{"formula": "SnPb2O6", "sg": "C2/m", "xc": "SevenNet-0 (machine-learned potential)", "polycrystalline shear modulus in the Voigt-Reuss-Hill approximation [GPa]": 36.11, "VRH Young's modulus [GPa]": 93.88, "polycrystalline Poisson's ratio ν (Hill average)": 0.300, "vL (polycrystal) [km/s]": 3.849, "transverse acoustic velocity vT in polycrystalline form [km/s]": 2.058, "Debye temperature from elastic wave velocities [K]": 286.6}
{"formula": "tantalum(V) oxide", "sg": "Cmmm", "case": "+2% (100) biaxial strain", "xc": "DFT-PBEsol", "minimum optical phonon frequency ω_min at the Γ point (imaginary modes negative) [1/cm]": -176.4, "orientationally averaged electronic relative permittivity εr,∞": 5.599, "direction-averaged n(0)": 2.366, "experiment": "unstrained Ta2O5 (phase not stated): electronic permittivity 4.84 (refractive index squared), refractive index 2.24 (single crystal, at 514.5 nm)"}